DFT results

compound, symmetry, system, functional, "near-Fermi-level density of states (DOS, window half-width ≈ 0.4 eV) [states/eV per atom]"
Zr2ZnAl, I4/mmm, "lead at the aluminum position, substituted fraction x = 1/8", DFT-r2SCAN, 0.691